r2SCAN+D4 run on C6PrSi (space group P6/mmm, no. 191) (remark: 4f moments left out) finished: net magnetization = 0.0 μB/atom
hybrid DFT (HSE06) run on LiZn3InS5 (space group P1) finished: calculated energy band gap = 3.0 eV
DFT (r2SCAN) run on Li6Hg3Al4SiS14 (space group P3), (10-10) surface finished: surface energy per unit area = 0.5 J/m2
r2SCAN+rVV10 run on SiTe2Tl (space group P-42_1c, no. 114) finished: D_calc = 6.15 g cm⁻³, signed distance to the hull of all other phases (positive above) = 47 meV per atom, energy of cohesion = 3.22 eV/atom
DFT (r2SCAN) run on LaPPt (space group P-6m2, no. 187) finished: volume = 21 Å³/atom
r2SCAN+U+rVV10 run on CuO6P2 (space group C2/c, no. 15) finished: D_calc = 3.46 g cm⁻³, signed distance to the hull of all other phases (positive above) = 37 meV per atom
DFT (r2SCAN) run on AlTcTi2 (space group Cmcm, no. 63), (0 1 0)-oriented surface finished: surface energy per unit area = 2.3 J/m2
DFT (r2SCAN) run on HfO8Sr6 (space group Fm-3m, no. 225) finished: shear modulus = 59 GPa, Young's modulus = 147 GPa
DFT (r2SCAN) run on WMn4Ni8Hg8 (space group P4/m) finished: ΔEf = 0.1 eV/atom
DD-RSH-CAM with spin-orbit coupling run on Cd3MgS4 (space group P-43m, no. 215) finished: calculated energy by which the lowest direct gap exceeds the band gap with the DD-RSH-CAM functional = 0.00 eV
r2SCAN+rVV10 run on Au2K (space group P6/mmm, no. 191), (11-22)-oriented surface (remark: perhaps lowered by a distortion) finished: surface energy per unit area = 0.5 J/m2
r2SCAN+rVV10 run on Tm13Te20 (space group P2/m) finished: ΔEf = -1.6 eV/atom
an optimally tuned hybrid (PBE-based) run on MgO4Zn3 (space group Cmcm, no. 63) finished: tuned SR EXX fraction = 29.4 %, spread of the Wannier function used for tuning = 0.95 Å²
DFT (r2SCAN) run on Li3Ta8Os3Ir5Sn5Ge3 (space group Pmm2), (100) surface finished: surface energy per unit area = 2.3 J/m2
DFT (r2SCAN) run on LiSbF6 (space group R-3) finished: shear modulus = 20 GPa, Young's modulus = 44 GPa
DFT (r2SCAN) run on Ti4Au2Al3 (space group I4/mmm) finished: ΔEf = -0.4 eV/atom